{"compound": "Cu4Al4Te3SeS4", "space_group": "P1, no. 1", "method": "HSE", "remark": "doubtful: it includes the strain energy of another functional's geometry", "energy of mixing from CuAlSeS and CuAlTeS in the P-4 structure [meV/atom]": 4.876}